DFT results

Task: estimate the DD-r2SCAN result for a La–O defect pair (La_Ca–O_F) in alpha-CaF2 (in its lowest form at each charge) (remark: not checked against measurements).
Answer: defect relaxation volume in charge state +1 at EF = E_VBM 12.7 Å³ and relaxation volume in charge state +1 with the Fermi level at the conduction band minimum 24.1 Å³

Task: estimate the DFT-HSE06 result for a Ca–vacancy defect pair (Ca_Al–V_Al) in α-Al2O3 (in its lowest form at each charge) (remark: not checked against measurements).
Answer: defect relaxation volume in charge state -3 at EF = E_VBM 18.5 Å³ and relaxation volume in charge state -3 with the Fermi level at the conduction band minimum -6.1 Å³

Task: estimate the DD-r2SCAN result for Al on Si's site next to interstitial Li in α-quartz SiO2 [P3221] (in its lowest form at each charge) (remark: not checked against measurements).
Answer: defect relaxation volume for q = 0 15.2 Å³, dE_f/dε for biaxial strain in the (001) plane, tension positive, q = 0 -78 meV/%, lowest slope of formation energy vs. tensile strain among defect orientations, uniaxial stress along [100], charge 0 -44 meV/% and strain derivative of the defect formation energy for uniaxial stress along [100] (tensile strain positive), charge state 0, maximum over defect orientations -12 meV/%

Task: estimate the DFT-r2SCAN result for a Cr atom occupying a Ge lattice site (Cr_Ge) in rutile GeO2 (in its lowest form at each charge) (remark: not checked against measurements).
Answer: defect relaxation volume in charge state -1 at EF = E_VBM 3.2 Å³ and relaxation volume in charge state -1 with the Fermi level at the conduction band minimum -5.0 Å³